- Sc3SnC in Pm-3m, (110) surface, ending in ScSnC over 2 Sc: r2SCAN workfunction 4.21 eV
- Hf3GaN in Cmcm, (130) surface, ending in Ga over Hf: r2SCAN workfunction 3.98 eV
- MgZn2-type TiZn2, (10-11) facet, top layer half a layer of Ti, then TiZn: r2SCAN workfunction 4.00 eV
- Sc2NiCuGa4 in No. 38, (100) facet, top layer Ga, then Ga and ScNi: r2SCAN workfunction 4.30 eV